Computed values

We ran GGA-PBE on SnZn2GeO6 (R3) (remark: doubtful) and found that its mean electronic relative permittivity is 5.024.
When HfZr3O8 (C222) is calculated with r2SCAN+D3(BJ)-ATM, the mean electronic relative permittivity is 4.059 and the long-wavelength refractive index (mean over directions) is 2.015.
When half-Heusler PtHfGe is calculated with LDA (remark: doubtful), the mean electronic relative permittivity is 18.25 and the long-wavelength refractive index (mean over directions) is 4.271.
When AlScYN3 (Imm2) is calculated with GGA-PBEsol (remark: doubtful), the mean electronic relative permittivity is 9.573 and the long-wavelength refractive index (mean over directions) is 3.094.